the study of doping limits (r²SCAN, against HSE06's band edges) gives Ac2Ti3O9 in I4/mcm a n-type doping limit below the conduction-band bottom of -0.37 eV.
the study of doping limits (r²SCAN, against HSE06's band edges) predicts that PbSnP2S6 in P2_1 has a n-type doping limit below the conduction-band bottom of 1.01 eV.
the study of doping limits (r²SCAN+rVV10, against HSE06's band edges) gives CaO2 in C2/c a n-type doping limit below the conduction-band bottom of 2.69 eV.
the study of doping limits (r²SCAN+rVV10, against HSE06's band edges) gives Ca3TeSeS in P3m1 a n-type doping limit below the conduction-band bottom of -1.21 eV, a p-type doping limit above the valence-band top of -0.63 eV and a higher doping limit of -0.63 eV.